{"compound": "5-layer stack of WS2 in AbA CaC BcB CbC BaB stacking", "system": "stacking sequence read from the bottom up, capital letters denote anions", "method": "r2SCAN+rVV10", "remark": "not checked against measurements", "conduction band minimum relative to the vacuum above (at 0.53 of the way from Γ to K) [eV]": -4.113, "share of the conduction band minimum on layer 1 from the bottom [%]": 3, "share of the conduction band minimum on layer 2 from the bottom [%]": 15, "share of the conduction band minimum on layer 3 from the bottom [%]": 39, "share of the conduction band minimum on layer 4 from the bottom [%]": 35, "share of the conduction band minimum on layer 5 from the bottom [%]": 8}
{"compound": "5-layer stack of WSe2 in AbA BcB CaC BcB AbA stacking", "system": "stacking sequence read from the bottom up, capital letters denote anions", "method": "r2SCAN+rVV10", "remark": "not checked against measurements", "conduction band minimum relative to the vacuum above (at 0.56 of the way from Γ to K) [eV]": -3.753, "share of the conduction band minimum on layer 1 from the bottom [%]": 13, "share of the conduction band minimum on layer 2 from the bottom [%]": 25, "share of the conduction band minimum on layer 3 from the bottom [%]": 24, "share of the conduction band minimum on layer 4 from the bottom [%]": 25, "share of the conduction band minimum on layer 5 from the bottom [%]": 13}
{"compound": "5-layer stack of MoS2 in AbA CaC AcA CaC AcA stacking", "system": "stacking sequence read from the bottom up, capital letters denote anions", "method": "HSE06 on r2SCAN+rVV10 geometries", "remark": "not checked against measurements", "conduction band minimum relative to the vacuum above (at K) [eV]": -4.219, "share of the conduction band minimum on layer 1 from the bottom [%]": 0.00, "share of the conduction band minimum on layer 2 from the bottom [%]": 33, "share of the conduction band minimum on layer 3 from the bottom [%]": 33, "share of the conduction band minimum on layer 4 from the bottom [%]": 33, "share of the conduction band minimum on layer 5 from the bottom [%]": 0.00}